Computed values

Task: estimate the optB86b-vdW on r²SCAN geometries result for an osmium substitutional in titanium (P63/mmc) (remark: not checked against measurements).
Answer: solution energy (against bulk Os) -0.41 eV

Task: estimate the DD-PBE0 on r²SCAN geometries result for an extra Ga atom in densified amorphous SiO2 (most stable site in each amorphous cell, cell-averaged) (remark: not checked against measurements; the glass is a bond-switching model).
Answer: transition level above valence band (+3/+1) 3.41 eV and transition level above valence band (+1/0) 7.32 eV

Task: estimate the RPBE//r²SCAN+rVV10 result for the reaction CH3* + H* → CH4(g) (recombinative desorption) at the two atoms of the upper terrace's last dimer (Si-CH3 and Si-H) on otherwise adsorbate-free Si(001)-(2×1) slab containing rebonded SB steps (4.73 nm² slab cell) (remark: not checked against measurements; its electronic state is in doubt; other bonds change too; the steps were kept buckled, though a level form with spins is lower in some methods).
Answer: desorption energy of the gaseous product -0.24 eV

Task: estimate the HSE06-D3(BJ)//r²SCAN+rVV10 result for the reaction O-AlMe(OiPr)* + N2O → O-Al(OMe)(OiPr)* + N2 (oxidant's insertion; following O-H* + AlMe2(OiPr) → O-AlMe(OiPr)* + CH4; the grafted Al is bonded to one O and one OH of the surface) on OH-terminated α-cristobalite SiO2(101) with 4.9 OH nm⁻² as single silanols (periodic cell with a 1.63 nm² cross section).
Answer: calculated gap of the thin slab with its surface states (before the step) 6.22 eV, highest occupied level of the slab (before the step, relative to vacuum) -7.50 eV, lowest unoccupied level of the slab (before the step, relative to vacuum) -1.28 eV, calculated gap of the thin slab with its surface states (at the transition state) 3.73 eV, calculated gap of the thin slab with its surface states (after the step, with any gaseous product gone) 5.99 eV and highest occupied level of the slab (after the step, with any gaseous product gone, relative to vacuum) -7.32 eV